Computed values

We ran r2SCAN on MoSi2 (I4/mmm) (C11b structure, in shear on (010) along [100], other stresses relaxed) (remark: past the first instability in r2SCAN) and found that its smallest molybdenum–silicon separation at maximum stress between atoms that were neighbours at zero strain is 2.45 Å, its max. Mo-Si interatomic distance at max. stress (zero-strain neighbor list) is 2.97 Å, its minimum Si–Si distance at maximum stress among atoms that are neighbors in the unstrained crystal is 2.44 Å and its d_max(Si–Si) at peak stress over the neighbour pairs of the undeformed lattice is 2.97 Å.